| Crystal | Space group | Theory | Result |
|---|---|---|---|
| PaOTe | P4/nmm | DFT-r2SCAN | formation enthalpy -2.51 eV/atom |
| (1 0 0)-oriented CdGa₂Se₂S₂ surface | P2₁ | r2SCAN+rVV10 | ionization potential (semilocal DFT) 7.00 eV; χ (semilocal DFT) 4.65 eV |
| La₄Gd₂O₉ | C2/m | DFT-r2SCAN | ρ_calc 6.95 g/cm3; signed distance to the hull of all other phases (positive above) 13 meV per atom; E_coh per atom 6.97 eV/atom |
| Al2O3: the α-Al2O3(0001) surface with 2 Al and 2 F added, and 1 O removed, structure eb58ce | - | DFT-r2SCAN | energy change from the start -0.26 eV |
| Mo₂N₃ | P3̄m1 | r2SCAN+rVV10 | ρ_calc 8.08 g/cm3; E_coh per atom 5.72 eV/atom; total density of states (TDOS) at EF 0.287 per eV per atom |
| HfO2: polar orthorhombic HfO2 with 1 C and 3 Si added, and 3 Hf removed, structure 45bc2e | - | PBEsol | energy change from the start 0.73 eV |
| CuScSe₂ | P3m1 | HSE06+D3 | magnetic moment per atom 0.00 μB per atom |
| Bi₂CdS₄ | C2/m | r2SCAN+rVV10 | ρ_calc 5.89 g/cm3; E_coh per atom 3.18 eV/atom |